First-principles data

formula  case  method  remark  initial-state In 1s binding-energy shift (relative to its element's mean in the defect-free film) [eV]  initial-state In 1s binding-energy shift (relative to the same atom without the defect) [eV]
In-Ga-Zn oxide (amorphous, 3:2:1 metal atomic ratio)  In atom (bonded to 6 O; 3.94 Å from the defect) at interstitial H (charge -1; as a hydroxyl; nearest metals Ga at 2.3 Å, Ga at 2.5 Å, In at 2.6 Å, In at 3.1 Å and In at 3.2 Å)  r2SCAN meta-GGA  not checked against measurements; a learned potential made the glass; metals trap two of the electrons, and in HSE06 such forms are almost never as stable as charge +1; includes a lasting rearrangement of the glass; without the cell's charged background, about 0.2 eV higher per unit of positive charge; with the core hole its sign may differ  -0.37  -0.38
amorphous In-Zn-O with In:Zn = 5:1  In atom (bonded to 5 O; 2.63 Å from the defect) at two interstitial H from a split H2 (charge 0; as one H on metal and a hydroxyl; the metals nearest to either H are In at 1.8 Å, Zn at 2.3 Å, In at 2.6 Å, In at 2.8 Å and In at 3.2 Å)  r2SCAN meta-GGA  not checked against measurements; a learned potential made the glass; with the core hole its sign may differ  0.01  0.36
amorphous In-Ga-Zn oxide (In:Ga:Zn = 4:1:1)  In atom (bonded to 6 O; to 5 O without the defect; 2.72 Å from the defect) at interstitial H (charge -1; as a hydroxyl; nearest metals Zn at 2.4 Å, In at 2.6 Å, In at 2.7 Å, In at 3.0 Å and In at 3.3 Å)  r2SCAN meta-GGA  not checked against measurements; a learned potential made the glass; metals trap two of the electrons, and in HSE06 such forms are almost never as stable as charge +1; includes a lasting rearrangement of the glass; without the cell's charged background, about 0.2 eV higher per unit of positive charge; with the core hole its sign may differ  0.12  0.26
amorphous In-Ga-Zn oxide (In:Ga:Zn = 3:1:1)  In atom (bonded to 4 O and 1 H; to 5 O without the defect; 1.97 Å from the defect) at an O vacancy holding one H (charge -1; as H on metal; the missing O was bonded to 3 In and 1 Zn; nearest metals In at 2.0 Å, Zn at 2.2 Å, In at 2.3 Å, In at 2.3 Å and Ga at 3.0 Å)  r2SCAN meta-GGA  not checked against measurements; a learned potential made the glass; it may ionize in a larger cell; metals trap two of the electrons, and in HSE06 such forms are almost never as stable as charge +1; includes a lasting rearrangement of the glass; without the cell's charged background, about 0.2 eV higher per unit of positive charge; with the core hole its sign may differ  0.17  0.44